Computed values

PBE+D4 run on K2CaC2O6 [No. 166], Vac_K⁰ center, 33-atom supercell, referenced to the pure elements (remark: doubtful: it includes the strain energy of another functional's geometry) finished: formation energy = 3.9 eV